Computed values

compound  symmetry  case  method  ¹³C Fermi contact term a [MHz]  ¹³C anisotropic hyperfine parameter b (A∥ = a + 2b) [MHz]  integrated spin magnetization in the atom's Voronoi volume [electrons]
4H-SiC  P63mc  W on Si's site, 4H polytype, charge -1, spin 3/2, on the hexagonal site of Si, about C3v symmetry, nucleus: C with 3 Si at 1.85 to 1.86 Å and 1 W at 2.03 Å, 2.03 Å from the atom with the most spin, mean of 3 alike  DD-PBE0 on HSE06 geometries  -9.70  0.64  0.075